Computed values

With r2SCAN, we obtain for InAs (indium(III) arsenide) [F-43m] (in hydrostatic tension) a hydrostatic tensile stress (at 12% mean linear strain) of 8.60 GPa, a hydrostatic tensile stress (at 14% mean linear strain) of 8.71 GPa, a hydrostatic tensile stress (at 16% mean linear strain) of 8.65 GPa and a hydrostatic tensile stress (at 18% mean linear strain) of 8.47 GPa.
Calculations on NbAl3 [I4/mmm] (D022 structure, in hydrostatic tension) with PBEsol yield a hydrostatic tensile stress (at 12% mean linear strain) of 22.1 GPa, a hydrostatic tensile stress (at 14% mean linear strain) of 22.7 GPa, a hydrostatic tensile stress (at 16% mean linear strain) of 22.8 GPa, a hydrostatic tensile stress (at 18% mean linear strain) of 22.6 GPa and a hydrostatic tensile stress (at 20% mean linear strain) of 22.0 GPa.
With RPBE, we obtain for PtAl2 (platinum dialuminide) [Fm-3m] (fluorite-type structure, in hydrostatic tension) (remark: past the first instability in r2SCAN) a hydrostatic tensile stress (at 12% mean linear strain) of 18.6 GPa, a hydrostatic tensile stress (at 14% mean linear strain) of 18.6 GPa and a hydrostatic tensile stress (at 16% mean linear strain) of 18.1 GPa.